Simulation summary

Ni3In4 (110) surface [C2/m, #12], 11.6-Å-thick slab by WC → work function 3.99 eV
Sc3Ru2PdIn3 (10-10) surface [P-62m, #189], 6.6-Å-thick slab by MS-PBEl → work function 3.56 eV
LaNi3Zn2, (110) film, about 12 Å thick (on the ordered crystal's own axes) by MS-B86bl → work function 3.39 eV
Ti3Ga (111) surface [Pm-3m, #221], 11.5-Å-thick slab by HSE → work function 4.27 eV
MgPd5Al4 (101) surface [P4/mmm, #123], 8.9-Å-thick slab by HSE → work function 4.07 eV
Ti2GaGe3, slab model of the (010) surface, slab thickness of about 11 Å, indexed in the ordered cell, Ti atoms nearest the surface replaced with Nb by r²SCAN → work function 4.59 eV
Hf4C2SiGe (11-20) surface [P-6m2, #187], 4.9-Å-thick slab by GGA-PBEsol → work function 3.38 eV
Mo3Ru2Ni (11-20) surface [P-6m2, #187], 5.4-Å-thick slab by r²SCAN → work function 4.32 eV
Ti4InBiN2 (11-20) surface [P-6m2, #187], 8.0-Å-thick slab by r2SCAN+SOC → work function 3.69 eV
VAu (010) surface [P2_1/m, #11], 5.5-Å-thick slab by GGA-PBEsol → work function 4.42 eV
Ag2Zn3Ga2 [C2/m], (100) surface, 13.0 Å film by DFT-LDA → work function 4.59 eV
SrNbIr (100) surface [P4/nmm, #129], 4.5-Å-thick slab by r2SCAN+D3(BJ) → work function 2.39 eV